Simulation summary

PbFCl-type EuOCl in P4/nmm by r2SCAN => calculated energy gap 0.00 eV